Computed values

rock-salt AgCl (Fm-3m), +1.12% shear strain between [110] and [001] | PBE | mean distance to the nearest neighbour: 2.805 Å | shortest distance from Cl to its first shell of neighbours: 2.805 Å | longest distance from Cl to its first shell of neighbours: 2.805 Å
tetragonal NbTaCSi (No. 123), on the lattice of HfTaCSi | PBE | mean distance to the nearest neighbour: 2.458 Å | mean distance from the Nb site to its 6 nearest neighbours: 2.466 Å
monoclinic Mg₂SnGeN₄ (No. 7), +2% biaxial strain in the (001) plane, other dimensions held | PBEsol | mean distance to the nearest neighbour: 1.963 Å | shortest distance from N to its first shell of neighbours: 1.886 Å | longest distance from N to its first shell of neighbours: 2.149 Å
WCu5 (P6322), +5.4% shear strain between [1-100] and [11-20] | PBEsol | mean distance to the nearest neighbour: 2.497 Å | shortest distance from Cu to its first shell of neighbours: 2.483 Å | longest distance from Cu to its first shell of neighbours: 2.667 Å
rhombohedral Ta₄SnSe₁₀ (No. 160), +2.4% biaxial strain in the (0001) plane, other dimensions held | PBE+D3(BJ) | mean distance to the nearest neighbour: 2.646 Å | shortest distance from Se to its first shell of neighbours: 2.626 Å | longest distance from Se to its first shell of neighbours: 2.715 Å
hexagonal MgSe (No. 186), on the lattice of MgS | PBE | mean distance to the nearest neighbour: 2.464 Å | mean distance from the Se site to its 4 nearest neighbours: 2.465 Å
SrCu2As2 (P-3m1), +2.4% biaxial strain in the (0001) plane, other dimensions held | r2SCAN | mean distance to the nearest neighbour: 2.558 Å | shortest distance from Cu to its first shell of neighbours: 2.403 Å | longest distance from Cu to its first shell of neighbours: 2.488 Å
TiSnSe₄, two-dimensional structure, -0.8% biaxial strain in its plane | PBE | mean distance to the nearest neighbour: 2.609 Å | height between the outermost atoms: 3.182 Å | shortest distance from Ti to its first shell of neighbours: 2.588 Å | longest distance from Ti to its first shell of neighbours: 2.589 Å
InGa3As3Sb (Amm2), +4.5% shear strain between [010] and [100] | PBEsol | mean distance to the nearest neighbour: 2.502 Å | shortest distance from Ga to its first shell of neighbours: 2.461 Å | longest distance from Ga to its first shell of neighbours: 2.640 Å
rhombohedral Cd₃Mg (No. 166) | PBE (remark: doubtful) | mean distance to the nearest neighbour: 3.049 Å | lattice constant a: 3.272 Å | lattice constant c: 28.91 Å
ZrPtS₂Se₂, two-dimensional structure, +1.6% biaxial strain in its plane | PBE | mean distance to the nearest neighbour: 2.484 Å | height between the outermost atoms: 3.182 Å | shortest distance from Zr to its first shell of neighbours: 2.467 Å | longest distance from Zr to its first shell of neighbours: 2.866 Å
TaNbC2 (P3m1), on the lattice of TaNbN2 | r2SCAN | mean distance to the nearest neighbour: 2.043 Å | mean distance from the C site to its 4 nearest neighbours: 2.057 Å
hexagonal NbMo₃N₄ (No. 187), +1% biaxial strain in the (0001) plane, other dimensions held | PBE | mean distance to the nearest neighbour: 2.201 Å | shortest distance from Mo to its first shell of neighbours: 2.195 Å | longest distance from Mo to its first shell of neighbours: 2.201 Å
cubic Ag₂PdSn (No. 216), on the lattice of Ag2NiSn | PBEsol | mean distance to the nearest neighbour: 2.757 Å | mean distance from the Pd site to its 8 nearest neighbours: 2.757 Å
tetragonal In₂WO₆ (No. 136), +2% biaxial strain in the (001) plane, other dimensions held | PBE | mean distance to the nearest neighbour: 2.006 Å | shortest distance from W to its first shell of neighbours: 1.937 Å | longest distance from W to its first shell of neighbours: 1.980 Å
monoclinic GeSiO₄ (No. 5), -1.5% uniaxial strain along [001], other dimensions held | PBEsol | mean distance to the nearest neighbour: 1.673 Å | shortest distance from Si to its first shell of neighbours: 1.617 Å | longest distance from Si to its first shell of neighbours: 1.628 Å
LaScTa2O8 (Cm), +1.5% biaxial strain in the (001) plane, other dimensions held | PBEsol | mean distance to the nearest neighbour: 1.987 Å | shortest distance from Ta to its first shell of neighbours: 1.833 Å | longest distance from Ta to its first shell of neighbours: 2.153 Å
cubic Nb₂Cd₃P₄ (No. 215), on the lattice of Nb2Cd3As4 | r2SCAN | mean distance to the nearest neighbour: 2.594 Å | mean distance from the P site to its 5 nearest neighbours: 2.616 Å
orthorhombic BiSbSe₄ (No. 65), on the lattice of BiVSe4 | PBEsol | mean distance to the nearest neighbour: 2.602 Å | mean distance from the Sb site to its 6 nearest neighbours: 2.597 Å
trigonal Sb₃Se₂S (No. 164), on the lattice of Bi3Se2S | PBEsol | mean distance to the nearest neighbour: 2.962 Å | mean distance from the Sb site to its 6 nearest neighbours: 2.995 Å
orthorhombic TaWAs₂ (No. 25), -1.5% uniaxial strain along [001], other dimensions held | PBEsol | mean distance to the nearest neighbour: 2.557 Å | shortest distance from Ta to its first shell of neighbours: 2.571 Å | longest distance from Ta to its first shell of neighbours: 2.573 Å
tetragonal MgZnO₂ (No. 122), +1% biaxial strain in the (100) plane, other dimensions held | PBEsol | mean distance to the nearest neighbour: 1.985 Å | shortest distance from Zn to its first shell of neighbours: 1.993 Å | longest distance from Zn to its first shell of neighbours: 1.994 Å
AlAg (R-3m), on the lattice of AlCu | PBE | mean distance to the nearest neighbour: 2.610 Å | mean distance from the Ag site to its 12 nearest neighbours: 2.696 Å
SnWS2Se2, sheet | PBE | mean distance to the nearest neighbour: 2.498 Å | height between the outermost atoms: 3.268 Å | lattice constant a: 3.449 Å | lattice constant b: 6.532 Å | mean distance from the W site to its 6 nearest neighbours: 2.511 Å